The (103) surface of Mn2FeAl3 (P4/mmm) was studied in PET-MAD, where its MLIP molecular adsorption energy of NH$_{3}$ (MLIP-relaxed structures) equals -0.54 eV.

Within r2SCAN, Rh$_{2}$PaY (P2$_{1}$/m) is found to have a calculated density of 10.20 g cm⁻³, an energy relative to competing phases of -25 meV atom⁻¹, a cohesive energy (E$_{coh}$) of 6.26 eV atom⁻¹ and a density of states at the Fermi energy of 0.62 per eV per atom.

HgBeSe2 (I-42d) was studied in r2SCANh, where its formation energy from the elements equals -0.60 eV atom⁻¹.

The (0001) surface of Ga$_{2}$SrSb$_{2}$O$_{7}$ (R32) was studied in r2SCAN+rVV10, where its valence band maximum below the vacuum level equals 6.00 eV.

The (10-1) surface of TaSe$_{3}$ (tantalum triselenide) (P2$_{1}$/m) was studied in r2SCAN+rVV10, where its surface formation energy equals 0.20 J m⁻².

Sn$_{2}$LaCa (Amm2) was studied in r2SCAN, where its formation energy from the elements equals -0.82 eV atom⁻¹.

The (010) surface of CuZr$_{2}$Ge$_{4}$ (Cmcm) was studied in the study of adsorption in HSE06+D4 (starting from r2SCAN's structures), where its energy of adsorption of hydrogen from D4-corrected HSE06 equals 0.10 eV, its energy of adsorption of OH from the D4-corrected HSE06 hybrid functional equals -0.18 eV and its difference in adsorption energies (H minus OH) at the HSE06-D4 level equals 0.28 eV.

Within r2SCAN, RhFe$_{12}$ (R-3) is found to have a formation energy from the elements of -0.03 eV atom⁻¹.